formula; symmetry; case; method; mean distance to the nearest neighbour [Å]; distance between the film's outermost nuclei [Å]; shortest distance between two atoms [Å]
A-type Ce2O3; -; (0001) slab, 11.9 Å thick; PBEsol; 2.356; 10.18; 2.291
D03-ordered Fe3Al; -; (1 1 0) slab, 8.0 Å thick; PBEsol; 2.411; 6.474; 2.358
Si1 Ti1; Fm-3m, cubic; (1 1 0) slab, 3.6 Å thick; PBE; 2.463; 2.292; 2.463
Ge1 Ni1 Pt1 Si1; Pmn2_1, orthorhombic; (1 0 0) slab, 7.0 Å thick; PBEsol; 2.330; 5.614; 2.223
Ge2 Si4 Ta2 Ti1; C222, orthorhombic; (0 0 1) slab, 20.1 Å thick; PBE; 2.595; 18.05; 2.573
Pt; Fm-3m; (001) surface, 5.9 Å film; r2SCAN; 2.742; 3.816; 2.742
As2 Mo1; C2/m, monoclinic; (1 0 0) slab, 11.8 Å thick; r2SCAN; 2.556; 10.17; 2.493
cubic Rb2SnBr6; -; (1 1 1) slab, 19.1 Å thick; PBE; 2.902; 15.79; 2.637